Compound & Space group & System & Theory & Remark & Formation energy [eV] \\
\hline
orthorhombic Ge$_{5}$Si & Imm2, no. 44 & neutral Si-on-Ge antisite defect (next to 2 Ge and 2 Si), under -0.75% of biaxial strain in the (001) plane, 54-atom cell, Ge-rich & r²SCAN & doubtful: it includes the strain energy of another functional's geometry & -0.04 \\